DFT results

According to r2SCAN, HfZrAg (No. 107) (remark: without LO-TO splitting) has a highest phonon wavenumber at q = 0 (without LO–TO splitting) of 190 cm⁻¹.